Simulation summary

[r²SCAN] SrLa4Pt4H in P212121, No. 19, spin-restricted: cell volume per atom = 24.3 Å^3/atom
[r2SCAN+rVV10] Cu3Ga3Te4Se2 in C2, No. 5: cell volume per atom = 25.1 Å^3/atom